Calculated properties

Q: What does r2SCAN-D4//ωB97X-D3(BJ) give for gaseous Ge(OMe)3 (name: trimethoxogermanium) (remark: not checked against measurements)?
A: The vertical ionization energy is 8.03 eV, the adiabatic ionization energy is 7.19 eV, the vertical electron affinity is 1.42 eV, the adiabatic electron affinity is 2.40 eV and the anion vertical detachment energy is 3.04 eV.

Q: What does r2SCAN+rVV10//rev-vdW-DF2 give for CH₃O_ads on molybdenum (111) (remark: the same calculation in rev-vdW-DF2 missed its lab check)?
A: The formation energy (against CH4(g), H2O(g) and H2(g)) is -0.33 eV.

Task: estimate the scalar-relativistic r2SCAN result for an isolated pair of neutral N and As atoms (lowest electronic state found, positive if the As end is positive).
Answer: dipole moment (0.9 Å apart) 1.10 D, dipole moment (1 Å apart) 1.85 D, dipole moment (1.1 Å apart) 2.26 D, dipole moment (1.2 Å apart) 2.53 D, dipole moment (1.3 Å apart) 2.71 D and dipole moment (1.4 Å apart) 2.83 D

Q: What does HSE06 (relaxed in HSE06) give for one N atom replacing one O atom in a-InGaZnO₄ (O site, d(Ga–O) = 1.89, 1.89 Å and d(In–O) = 2.20 Å in the defect-free cell) (remark: a learned potential made the glass; not checked against measurements, and a related check on crystals missed; one site in one model)?
A: The reaction energy of filling the O vacancy (negative if favourable) (from ½N2, charge 0 when empty and -1 when filled, Fermi level at the conduction band minimum) is -0.04 eV and the reaction energy of filling the O vacancy (negative if favourable) (from ½N2, charge +2 when empty and -1 when filled, Fermi level at the conduction band minimum) is 0.66 eV.

Q: What does harmonic transition-state theory on optB88-vdW//rev-vdW-DF2 give for cleavage of oxygen from surface-bound MoOCl₂, with MoCl₂ and O both staying adsorbed, on Mo₃Si(110) terminated by silicon (remark: the same calculation in rev-vdW-DF2 missed its lab check on barriers)?
A: The log10 of the forward rate constant in s⁻¹ (200 °C) is 8.6, the log10 of the forward rate constant in s⁻¹ (300 °C) is 9.3, the log10 of the forward rate constant in s⁻¹ (400 °C) is 9.8 and the log10 of the backward rate constant in s⁻¹ (300 °C, per site at unit coverages) is 9.8.

Task: estimate the DFT-r2SCAN result for a Zn atom (bonded to 4 O; 2.39 Å from the defect) at an O vacancy holding one H (charge +1; as H on metal; the missing O was bonded to 3 Ga; nearest metals Ga at 1.9 Å, Ga at 2.3 Å, Ga at 2.3 Å, Zn at 2.5 Å and Ga at 3.4 Å) in amorphous In-Ga-Zn-O (In:Ga:Zn = 1:2:1) (remark: such values missed their lab check; a learned potential made the glass).
Answer: quadrupole coupling C_Q of ⁶⁷Zn 37.7 MHz and field-gradient asymmetry η 0.21

Q: What does a mean-field microkinetic model on optB88-vdW//rev-vdW-DF2 (worse than guessing on published processes) give for thermal ALD of Ir on Ir(111) from Ir(MeCp)(chd), then H2O2 (doses: 10 Pa for 2 s then 100 Pa for 10 s, with 5 s purges, chd: 1,3-cyclohexadiene) (remark: this model missed its lab check; the model has no sink for the precursor's carbon, so any that stays limits growth; self-limited growth, with solid C favoured)?
A: The net Ir growth per cycle (100 °C) is 1.3 atoms/nm².

Q: What does a mean-field microkinetic model on r2SCAN+rVV10//rev-vdW-DF2 (worse than guessing on published processes) give for an AB-type thermal ALD process for Ru on Ru(0001) (A = Ru(DMPD)2, B = N₂H₄) (doses: 10 Pa for 2 s then 100 Pa for 10 s, with 5 s purges, dmpd: 2,4-dimethylpentadienyl) (remark: this model missed its lab check; the model has no sink for the precursor's carbon, so any that stays limits growth; no sign that the precursor is stable)?
A: The highest temperature of the ALD window (scanned from 50 to 400 °C) is 400 °C.

Task: estimate the LAK on r2SCAN geometries result for an O atom (neighbours Zn at 1.92 Å (which has 4 O), Zn at 1.93 Å (4 O), Zn at 1.94 Å (3 O), Zn at 2.11 Å (5 O); 5.51 Å from the defect) at an O vacancy (charge +1; the missing O was bonded to 3 In and 1 Zn; nearest metals In at 2.3 Å, In at 2.4 Å, Zn at 2.5 Å, In at 2.8 Å and Ga at 3.0 Å) in amorphous In-Ga-Zn oxide (In:Ga:Zn = 2:1:3) (remark: a learned potential made the glass; this form is never the stable one in HSE06).
Answer: net s spin on the atom (in its PAW sphere) 0.004 electrons and net p spin on the atom (in its PAW sphere) 0.054 electrons

Q: What does rev-vdW-DF2//r2SCAN+rVV10 give for the ligand transfer F* + SiCl2(CH3)2 → Cl* + SiFCl(CH3)2, which hands Cl to a top Zr atom (originally bonded to 5 F and 3 O) on fluorinated monoclinic ZrO2(-111), with 18.0 F per nm² (1.33 nm² cell) (remark: not checked against measurements; the product has a lower form; the starting site has a lower form; the surface is metastable, as it has a lower form)?
A: The reaction energy (from the separated reactants to the separated products) is 0.76 eV and the desorption energy of the gaseous product is 1.04 eV.

Task: estimate the r2SCAN+rVV10 result for the reaction Mo(MeCp)(CO)2(NO) → Mo(MeCp)(CO)2* + NO* (Mo(MeCp)(CO)2(NO) = dicarbonyl(methylcyclopentadienyl)(nitrosyl)molybdenum) on clean TiSi₂(001) with the C54 structure (in-plane cell area 1.57 nm²) (remark: this method missed its lab check on barriers; from a constrained structure, not a true saddle; the slab has a lower form).
Answer: transition-state energy (relative to the separated reactants) -4.29 eV

Q: What does PBE0-D3(BJ)//ωB97X-D3(BJ) give for cleavage of the TaCl₄–NH₂ bond in gas-phase TaCl₄(NH₂) (remark: not checked against measurements)?
A: The bond dissociation energy at 0 K is 3.58 eV.